DFT results

* Eu$_2$InPd$_2$ [C2/c]: r²SCAN quadrupole coupling size (Pd) 171 MHz, highest NQR line (Pd) 48.6 MHz, field gradient Vzz (In) -4.82 ×10²¹ V/m², field gradient's asymmetry (In) 0.05, quadrupole coupling size (In) 89.9 MHz, highest NQR line (In) 15.0 MHz
* AlGdNi [P$\bar{6}$2m]: r²SCAN quadrupole coupling size (Al) 3.54 MHz, highest NQR line (Al) 1.01 MHz
* CsRbSiTe$_3$ [C2/m]: r2SCAN+rVV10 quadrupole coupling size (Rb) 7.13 MHz, highest NQR line (Rb) 3.58 MHz, field gradient Vzz (Si) -2.64 ×10²¹ V/m², field gradient's asymmetry (Si) 0.72
* Ga$_2$LaMgPd$_4$ [R$\bar{3}$m]: r²SCAN quadrupole coupling size (Mg) 1.34 MHz, highest NQR line (Mg) 0.403 MHz, field gradient Vzz (Ga) 4.90 ×10²¹ V/m², field gradient's asymmetry (Ga) 0.00, quadrupole coupling size (Ga) 20.3 MHz, highest NQR line (Ga) 10.1 MHz
* indium manganite [P2$_1$/m]: r2SCAN+U quadrupole coupling size (In) 204 MHz, highest NQR line (In) 33.3 MHz
* C10H10BaO8S2 [C2/c]: r2SCAN+rVV10 quadrupole coupling size (S) 2.50 MHz, highest NQR line (S) 1.31 MHz
* BCoNi [Fdd2]: r²SCAN quadrupole coupling size (Ni) 4.16 MHz, highest NQR line (Ni) 2.36 MHz, field gradient Vzz (B) 0.42 ×10²¹ V/m², field gradient's asymmetry (B) 0.95, quadrupole coupling size (B) 0.413 MHz, highest NQR line (B) 0.236 MHz
* GaRhTa [P$\bar{6}$2m]: r²SCAN quadrupole coupling size (Ga) 25.1 MHz, highest NQR line (Ga) 12.7 MHz
* sodium permanganate [P2$_1$/c]: r²SCAN quadrupole coupling size (Mn) 5.24 MHz, highest NQR line (Mn) 1.50 MHz
* ilmenite-type manganese metagermanate [R$\bar{3}$]: r2SCAN+U quadrupole coupling size (Ge) 7.34 MHz, highest NQR line (Ge) 1.22 MHz, field gradient Vzz (O) -7.11 ×10²¹ V/m², field gradient's asymmetry (O) 0.65, quadrupole coupling size (O) 4.40 MHz, highest NQR line (O) 1.23 MHz
* CsLiPuS$_3$ [P2$_1$/m]: r2SCAN+rVV10 quadrupole coupling size (Li) 0.046 MHz, highest NQR line (Li) 0.024 MHz
* ScPd9Al2 [P4/mmm]: r²SCAN quadrupole coupling size (Al) 0.344 MHz, highest NQR line (Al) 0.103 MHz
* I$_6$KPu$_2$ [P$\bar{3}$1m]: r2SCAN+U quadrupole coupling size (I) 217 MHz, highest NQR line (I) 64.8 MHz
* BaSrPbO4 [Cmcm]: r²SCAN quadrupole coupling size (Sr) 46.4 MHz, highest NQR line (Sr) 7.74 MHz, field gradient Vzz (Pb) -14.1 ×10²¹ V/m², field gradient's asymmetry (Pb) 0.02
* Sr3Ni4Sn4 [I-43m]: r²SCAN quadrupole coupling size (Ni) 0.438 MHz, highest NQR line (Ni) 0.219 MHz, field gradient Vzz (Sn) -14.6 ×10²¹ V/m², field gradient's asymmetry (Sn) 0.00
* hexagonal Gd2O2S [P-3m1]: r²SCAN quadrupole coupling size (O) 0.871 MHz, highest NQR line (O) 0.261 MHz, field gradient Vzz (S) 1.50 ×10²¹ V/m², field gradient's asymmetry (S) 0.01, quadrupole coupling size (S) 2.52 MHz, highest NQR line (S) 1.26 MHz